Calculated properties

With DFT (r2SCAN), we obtain for tetragonal LaPtCuSn2 (space group P4/nmm) an EFG Vzz (Pt) of -4.42 ×10²¹ V/m² and an EFG asymmetry parameter η at the Pt site of 0.00.

With DFT (r2SCAN), we obtain for tetragonal Zr5Ga2Si (space group I4/mcm) a Curie point temperature of 157 K, a magnetic ordering temperature in the mean-field approximation of 333 K and a TCW of 317 K.